Simulation summary

PBEsol gives CaYGe2 (space group Amm2) (on the lattice of CaYSi2) an electron-phonon coupling constant λ of 0.341 and an electrons' mean free path at 300 K of 6.118 nm.

r2SCAN predicts that orthorhombic TaW4Ti (space group Cmm2) has an electron-phonon coupling constant λ of 1.115 and an electrons' mean free path at 300 K of 5.805 nm.